DFT results

We ran LAK on r2SCAN geometries on a Ga atom (neighbours O at 1.79, 1.81, 1.84 and 1.84 Å; nearest metal In at 2.97 Å; 2.38 Å from the defect) at interstitial H (charge +1; as a hydroxyl; nearest metals Ga at 2.4 Å, Zn at 2.6 Å, Ga at 3.2 Å, In at 3.2 Å and Ga at 3.4 Å) in reduced-density amorphous InGaZnO4 (ρ = 4.75 g cm⁻³) (remark: such values missed their lab check; a learned potential made the glass; includes a lasting rearrangement of the glass) and found that its ⁷¹Ga QCC (C_Q) is 15.6 MHz and its EFG tensor asymmetry is 0.76. We ran r2SCAN on r2SCAN+rVV10 geometries on the reaction Si-O + H2O → Si-OH + H-O of one molecule with one Si-O bond in amorphous-phase Si4O5N2 (at one 1.67 Å bond picked for a low product, with the attacked Si bonded to 3 O and 1 N, and the leaving O to 2 Si at an angle of 91° to the bond) (remark: not checked against measurements; a learned potential made the glass) and found that its relative energy ΔE of the reactant complex (free gas + empty glass = 0) is -0.48 eV.